{"formula": "reactant complex of the gas-phase protolysis Ir(acac)(CO)2 + HCOOH → Ir(HCOO)(CO)2 + Hacac", "case": "singlet; Hacac: acetylacetone (enol), acac: acetylacetonate", "xc": "ωB97X-D3(BJ)", "hydrogen–oxygen distance for the bond that the reaction forms [angstrom]": 1.75, "Mayer bond order (MBO) of the H–O bond created during the reaction": 0.05}